Computed values

| compound | space group | case | functional | remark | result |
|---|---|---|---|---|---|
| Zr₂ZnAl(010) surface | Amm2, orthorhombic | d_slab = 6.7 Å | DFT-PBEsol | - | surface energy γ 1.80 J m⁻² |
| V₃W₃Ge₂ | R32, rhombohedral | - | PET-OMat-S (machine-learned potential) | - | elastic constant C44 119.1 GPa; polycrystalline Poisson's ratio ν (Hill average) 0.283; isotropic aggregate VP 5.461 km s⁻¹; polycrystalline transverse sound velocity 3.003 km s⁻¹; elastic Debye temperature θD 408.5 K |
| Co₂Ag₂Cu | C2/m, monoclinic | - | EAM (force field) | without LO-TO splitting | highest Γ-point phonon frequency 227 cm⁻¹ |
| Cr₄N(110) surface | Fdd2, orthorhombic | d_slab = 9.4 Å | DFT-PBEsol | - | work function φ 3.97 eV |